* GaP(110) (clean surface), reaction Te (adatom) + P (top layer) → Te (top layer) + P (adatom) (incorporation of an adatom), 1.25 nm² supercell: HSE06-D3(BJ)//r2SCAN+rVV10 (remark: not checked against measurements) E_inc, negative when favourable 0.24 eV
* clean (110) face of GaAs, reaction Be (adatom) + Ga (top layer) → Be (top layer) + Ga (adatom) (incorporation of an adatom), 1.35 nm² surface cell: RPBE//r2SCAN+rVV10 (remark: not checked against measurements) incorporation energy E_inc, negative for favourable incorporation -1.22 eV
* clean (110) face of GaP, reaction Mg (adatom) + Ga (top layer) → Mg (top layer) + Ga (adatom) (incorporation of an adatom), 1.25 nm² surface cell: rev-vdW-DF2//r2SCAN+rVV10 (remark: not checked against measurements) incorporation energy E_inc, negative for favourable incorporation -0.36 eV
* clean AlAs(110), reaction Sn (adatom) + Al (top layer) → Sn (top layer) + Al (adatom) (incorporation of an adatom), 1.36 nm² cell: r2SCAN+rVV10 (remark: not checked against measurements) E_inc, negative when favourable 0.40 eV
* clean (110) face of GaAs, reaction Zn (adatom) + Ga (top layer) → Zn (top layer) + Ga (adatom) (incorporation of an adatom), 1.35 nm² surface cell: ωB97M-V//r2SCAN+rVV10 (remark: not checked against measurements) incorporation energy E_inc, negative for favourable incorporation -0.23 eV